When Ni2AuZn3 in P4/mmm is calculated with r2SCAN meta-GGA, the incompressibility is 153 GPa.